First-principles data

r2SCAN+rVV10 run on slab model of the tetragonal ZrO₂ (101) surface (P42/nmc, free-standing, 5 cation layers), top and bottom surfaces each with 2 O swapped for as many NH per 45 Å², Miller indices of the 3.6 × 3.6 × 5.2 Å cell (remark: not checked against measurements; sensitive to the arrangement of H; the k-mesh can miss a band edge) finished: average ionization potential of the two surfaces = 5.51 eV, depth of the conduction band minimum below the vacuum level, averaged over both faces = 2.02 eV, calculated energy band gap (counting any surface states) = 3.5 eV
HSE06 on r2SCAN+rVV10 geometries run on a free-standing (010) film of 8 cation layers cut from polar orthorhombic (Pca21) Hf0.5Zr0.5O2, polar axis c, Hf and Zr in alternate planes, bare (remark: this method missed its lab check; the k-mesh can miss a band edge) finished: mean bulk-based ionization potential (IP) of the top and bottom surfaces = 8.43 eV